Calculated properties

PBEsol+D3 run on AlB3Sb2As2 [Cmm2, orthorhombic] (remark: doubtful: it includes the strain energy of another functional's geometry) finished: excess enthalpy over a mechanical mixture of P-43m AlB3Sb4 and P-43m AlB3As4 = 43.22 meV atom⁻¹